Calculated properties

- rutile germanium dioxide, diffusion of interstitial Co, q = +3: hybrid DFT (HSE06) (remark: At the highest saddle the closed shell isn't the lowest electronic state; If the spin changes on the way, to 4 unpaired electrons, the barrier in r2SCAN in the smaller cell could be as low as 1.75 eV; If the spin changes on the way, to 2 unpaired electrons, the barrier in r2SCAN could be as low as 1.59 eV; If the spin changes on the way, to 2 unpaired electrons, the barrier in HSE06 could be as low as 1.46 eV) E_mig along [1 -1 0] 2.76 eV